[r²SCAN] Y₂Ir₅B₄ (010) surface (Fmmm, no. 69), outermost layer Y₂Ir, subsurface 2 B and, on the other side, outermost layer 2 B, subsurface 4 Ir: mean E_surf = 2.03 J/m2, mean direction-averaged surface stress (tensile positive) = 1.5 N/m
[HSE] Hf₃ZrO₈ (10-1) surface (P1, no. 1), outermost layer 2 O, subsurface O and Zr, from the bulk band edges: VBM depth below vacuum = 6.95 eV
[PBE0] m-hafnium dioxide, scandium-fluorine pair (Sc_Hf–Fᵢ) (remark: the host may rearrange around Sc_Hf–F_i(-1); Sc_Hf–F_i can rearrange into a lower defect; the host may rearrange around F_i(0); F_i can rearrange into a lower defect): binding energy Eb (energy cost of separating the pair) for Sc_Hf⁻¹ + Fᵢ⁰ -> (Sc_Hf–Fᵢ)⁻¹ = 0.22 eV
[r2SCAN with HSE06 band edges] normal spinel magnesium aluminum oxide, aluminum-on-magnesium antisite defect, in the growth limit that most favours this defect (remark: further charges may be stable): defect formation energy E^f for a mid-gap Fermi level = -1.49 eV